Simulation summary

## InAgTe₂ (space group R3m)
PW91 results
DOS(EF): 0.169 states/eV per atom
average Fermi velocity: 3.877 10⁵ m/s